Simulation summary

1. Sn₂AsS (space group R-3m, #166): DFT-LDA DOS within ~0.2 eV of E_F 0.511 states/eV per atom
2. RhCu₂Al (space group P4/mmm, #123): DFT (PBEsol) DOS within ~0.2 eV of E_F 0.263 states/eV per atom, average electron speed at the Fermi level 6.729 10⁵ m/s, arithmetic mean of the Voigt and Reuss shear moduli 83.41 GPa, modulus of elasticity (Hill average) 217.6 GPa, single-crystal elastic constant C11 251.1 GPa, single-crystal elastic constant C12 174.7 GPa
3. HfCu₄Zn (space group F-43m, #216): PBEsol+SOC DOS within ~0.2 eV of E_F 0.195 states/eV per atom
4. Mg₂NbIn (space group P4/mmm, #123): DFT-LDA ΔE_f 0.0 eV per atom
5. ScRuRhGa (space group F-43m): TPSS ΔE_f -0.7 eV per atom
6. Mg2AgAlTe4 (space group I-42m): DFT (PBEsol) softest optical mode frequency at q = 0 (negative if unstable) 36.87 1/cm, mean high-frequency relative permittivity 7.034, mean long-wavelength refractive index 2.652, Δn (n_e − n_o) -0.053
7. SbTe₃Se₂ (space group Pm, #6): DFT (r2SCAN) DOS within ~0.4 eV of E_F 0.395 states/eV per atom, frequency of the highest optical mode at Γ in the computed cell 188.9 1/cm
8. Ti₂In (space group Cmcm, #63), -1.5% biaxial strain in the (001) plane: DFT (r2SCAN) cell length a 3.086 angstrom, cell parameter along the b axis 14.33 angstrom, unit-cell edge length c 4.876 angstrom, calculated density 6.484 g/cm^3, average nearest-neighbor distance 2.772 angstrom, distance from indium to the closest atom in its first coordination shell 2.839 angstrom